DFT results

We ran r2SCAN+D3(BJ) on 1T-niobium disulfide and found that its mean density of states in a window of roughly ±0.4 eV centred on E_F is 0.515 states/eV per atom, its Voigt–Reuss–Hill shear modulus is 32.97 GPa, its Hill-averaged Young's modulus is 80.18 GPa, its elastic constant C11 is 162.9 GPa, its elastic constant C12 is 38.21 GPa and its elastic constant C13 is 11.21 GPa.

When a (110) film of Mg3RhCu2 (about 9 Å thick, with Ag for the outermost Mg) is calculated with PBEsol, the average distance from each atom to its closest neighbor is 2.605 Å, the geometric thickness (center to center of the outermost atoms) is 6.621 Å and the nearest-neighbour distance from a substitution site to the rest of the slab is 2.621 Å.